Simulation summary

amorphous ternary oxide containing gallium and zinc in a mole ratio of 2 to 1, Ga atom (neighbours O at 1.80, 1.81 and 1.86 Å; H at 1.61 Å; nearest metal Ga at 3.04 Å; 1.61 Å from the defect) at an O vacancy holding one H (charge +1; as H on metal; the missing O was bonded to 3 Ga; nearest metals Ga at 1.7 Å, Ga at 2.1 Å, Ga at 3.0 Å, Ga at 3.0 Å and Zn at 3.1 Å)
functional: LAK on r²SCAN geometries
remark: such values missed their lab check; a learned potential made the glass; the sign means little, as η is near 1
⁷¹Ga quadrupole coupling constant (C_Q): 11.7 MHz
asymmetry parameter η of the electric field gradient tensor: 0.96

amorphous ternary oxide containing indium and gallium in a mole ratio of 2 to 1, Ga atom (bonded to 4 O; 3.73 Å from the defect) at an O vacancy holding two H (charge +2; as one H on metal and a hydroxyl; the missing O was bonded to 2 In and 1 Ga; nearest metals Ga at 1.9 Å, In at 2.2 Å, In at 2.2 Å, In at 3.4 Å and In at 3.7 Å)
functional: HSE06 on r²SCAN geometries
remark: such values missed their lab check; a learned potential made the glass
⁷¹Ga quadrupole coupling constant (C_Q): 13.6 MHz

amorphous ternary oxide containing gallium and zinc in a mole ratio of 5 to 1, Ga atom (bonded to 4 O at 1.82 to 1.86 Å), defect-free, quenched sample 4
functional: HSE06 on r²SCAN geometries
remark: such values missed their lab check; a learned potential made the glass
⁷¹Ga quadrupole coupling constant (C_Q): -13.5 MHz

amorphous oxide with a metal composition of In:Ga:Zn = 1:2:1, Ga atom (bonded to 4 O and 1 H; to 4 O without the defect; 1.75 Å from the defect) at an O vacancy with one H 3.9 Å away (charge -1; as H on metal; the missing O was bonded to 1 In, 2 Ga and 1 Zn; the metals nearest to the vacant site are Ga at 1.8 Å, In at 2.0 Å, In at 2.2 Å, Zn at 2.5 Å and In at 3.2 Å)
functional: HSE06 on r²SCAN geometries
remark: such values missed their lab check; a learned potential made the glass; the structure isn't a minimum in HSE06; metals trap two of the electrons, and in HSE06 such forms are almost never as stable as charge +1
⁷¹Ga quadrupole coupling constant (C_Q): 11.7 MHz

amorphous InGaZnO4 (cooled at 3 K/ps), Ga atom (bonded to 4 O; 3.96 Å from the defect) at interstitial H (charge +1; as a hydroxyl; nearest metals Ga at 2.4 Å, Zn at 2.5 Å, In at 2.6 Å, In at 3.1 Å and Zn at 3.1 Å)
functional: r2SCAN meta-GGA
remark: such values missed their lab check; a learned potential made the glass
⁷¹Ga quadrupole coupling constant (C_Q): 19.9 MHz
asymmetry parameter η of the electric field gradient tensor: 0.65

amorphous ternary oxide containing gallium and zinc in a mole ratio of 1 to 1, Ga atom (with a share of the trapped electrons; neighbours O at 1.81, 1.86 and 1.88 Å; nearest metal Zn at 2.60 Å; 1.24 Å from the defect) at an O vacancy (charge 0; the missing O was bonded to 2 Ga and 1 Zn; nearest metals Ga at 1.2 Å, Ga at 1.6 Å, Zn at 2.1 Å, Zn at 2.8 Å and Ga at 3.2 Å)
functional: r2SCAN meta-GGA
remark: such values missed their lab check; a learned potential made the glass; the sign means little, as η is near 1
⁷¹Ga quadrupole coupling constant (C_Q): -11.7 MHz
asymmetry parameter η of the electric field gradient tensor: 0.93

amorphous oxide with a metal composition of In:Ga:Zn = 1:4:1, Ga atom (with a share of the trapped electrons; neighbours O at 1.89, 1.90 and 1.93 Å; nearest metal In at 2.76 Å; 2.39 Å from the defect) at interstitial H (charge -1; as a hydroxyl; nearest metals Ga at 2.4 Å, Zn at 2.4 Å, Ga at 2.5 Å, Ga at 2.5 Å and In at 2.8 Å)
functional: LAK on r²SCAN geometries
remark: such values missed their lab check; a learned potential made the glass; metals trap two of the electrons, and in HSE06 such forms are almost never as stable as charge +1
⁷¹Ga quadrupole coupling constant (C_Q): -20.6 MHz
asymmetry parameter η of the electric field gradient tensor: 0.40

amorphous In-Ga oxide (In:Ga = 1:1), Ga atom (bonded to 5 O; 3.52 Å from the defect) at an O vacancy (charge 0; the missing O was bonded to 1 In and 2 Ga; nearest metals Ga at 1.5 Å, In at 1.6 Å, Ga at 2.6 Å, Ga at 3.3 Å and In at 3.4 Å)
functional: LAK on r²SCAN geometries
remark: such values missed their lab check; a learned potential made the glass
⁷¹Ga quadrupole coupling constant (C_Q): 21.3 MHz

non-crystalline Ga2O3, Ga atom (bonded to 4 O; 3.80 Å from the defect) at an O vacancy holding two H (charge 0; as two H on metals; the missing O was bonded to 3 Ga; nearest metals Ga at 1.6 Å, Ga at 2.0 Å, Ga at 2.1 Å, Ga at 3.0 Å and Ga at 3.6 Å)
functional: HSE06 on r²SCAN geometries
remark: such values missed their lab check; a learned potential made the glass
⁷¹Ga quadrupole coupling constant (C_Q): 14.4 MHz

amorphous oxide with a metal composition of In:Ga:Zn = 3:2:1, Ga atom (bonded to 5 O; 3.81 Å from the defect) at an O vacancy holding two H (charge 0; as two H on metals; the missing O was bonded to 2 In and 1 Ga; nearest metals Ga at 2.0 Å, In at 2.0 Å, In at 2.2 Å, Ga at 3.2 Å and Ga at 3.4 Å)
functional: LAK on r²SCAN geometries
remark: such values missed their lab check; a learned potential made the glass
⁷¹Ga quadrupole coupling constant (C_Q): 18.0 MHz

amorphous In-Ga oxide (In:Ga = 1:5), Ga atom (bonded to 5 O at 1.87 to 2.08 Å), defect-free, quenched sample 5
functional: r2SCAN meta-GGA
remark: such values missed their lab check; a learned potential made the glass; the sign means little, as η is near 1
⁷¹Ga quadrupole coupling constant (C_Q): 5.2 MHz
asymmetry parameter η of the electric field gradient tensor: 0.92

amorphous ternary oxide containing indium and gallium in a mole ratio of 1 to 2, Ga atom (bonded to 4 O and 1 H; to 5 O without the defect; 1.87 Å from the defect) at an O vacancy holding one H (charge +1; as H on metal; the missing O was bonded to 1 In and 3 Ga; nearest metals Ga at 1.9 Å, Ga at 1.9 Å, Ga at 2.2 Å, In at 2.3 Å and Ga at 3.4 Å)
functional: LAK on r²SCAN geometries
remark: such values missed their lab check; a learned potential made the glass
⁷¹Ga quadrupole coupling constant (C_Q): -17.0 MHz

amorphous oxide with a metal composition of In:Ga:Zn = 1:3:6, Ga atom (bonded to 4 O; 3.77 Å from the defect) at an O vacancy with one H 2.9 Å away (charge -1; as H on metal; the missing O was bonded to 1 Ga and 2 Zn; the metals nearest to the vacant site are Ga at 1.5 Å, Zn at 1.7 Å, Zn at 1.8 Å, Zn at 2.7 Å and Ga at 3.3 Å)
functional: LAK on r²SCAN geometries
remark: such values missed their lab check; a learned potential made the glass; metals trap two of the electrons, and in HSE06 such forms are almost never as stable as charge +1
⁷¹Ga quadrupole coupling constant (C_Q): -18.3 MHz

amorphous ternary oxide containing gallium and zinc in a mole ratio of 1 to 2, Ga atom (with a share of the trapped electrons; neighbours O at 1.94, 1.94 and 2.02 Å; nearest metal Zn at 2.43 Å; 1.6 Å from the defect) at an O vacancy holding one H (charge -1; as H on metal; the missing O was bonded to 1 Ga and 2 Zn; nearest metals Zn at 1.5 Å, Ga at 1.6 Å, Zn at 1.9 Å, Ga at 3.2 Å and Zn at 3.2 Å)
functional: LAK on r²SCAN geometries
remark: such values missed their lab check; a learned potential made the glass; metals trap two of the electrons, and in HSE06 such forms are almost never as stable as charge +1
⁷¹Ga quadrupole coupling constant (C_Q): -29.9 MHz
asymmetry parameter η of the electric field gradient tensor: 0.75

amorphous In-Ga-Zn oxide (In:Ga:Zn = 2:3:1), Ga atom (bonded to 5 O; 3.74 Å from the defect) at an O vacancy with one H 2.1 Å away (charge -1; as H on metal; the missing O was bonded to 1 In and 2 Ga; the metals nearest to the vacant site are Ga at 1.6 Å, Ga at 1.6 Å, In at 2.3 Å, Ga at 3.5 Å and Ga at 3.8 Å)
functional: HSE06 on r²SCAN geometries
remark: such values missed their lab check; a learned potential made the glass; metals trap two of the electrons, and in HSE06 such forms are almost never as stable as charge +1
⁷¹Ga quadrupole coupling constant (C_Q): -10.9 MHz